First-principles data

VMoCoNi3 (C2); WC (remark: doubtful: it includes the strain energy of another functional's geometry); energy of mixing ΔE_mix (reference states: VMoNi4 and VMoCo4, both in space group C2/m) 4.451 meV per atom